r2SCAN on HSE06 geometries predicts that the vacancy–hydrogen complex (V_Sn–H_i) in tetragonal rutile SnO2 (charge -2, spin 1/2, about C1 symmetry, nucleus: Sn with 6 O at 2.05 to 2.08 Å, 4.0 Å from the atom with the most spin) (remark: the isotropic part lacks core polarization) has an isotropic ¹¹⁹Sn hyperfine coupling constant A_iso of 29.3 MHz and an A_dip(¹¹⁹Sn) (A∥ = A_iso + 2A_dip) of -0.40 MHz.